Simulation summary

ordered In2Si0.5Ge0.5STe2 (Amm2) | r²SCAN (remark: doubtful: it includes the strain energy of another functional's geometry) | energy of mixing from In2GeSTe2 and In2SiSTe2 in the I4mm structure 13.66 meV/atom